Calculations on PdAu (P-3m1) (3 + 3 superlattice) with DFT-HSE06 yield a density of states within about 0.4 eV of the Fermi energy of 0.499 states/eV per atom. Calculations on WRe4Al (F-43m) with DFT-HSE06 yield a density of states within about 0.4 eV of the Fermi energy of 0.666 states/eV per atom.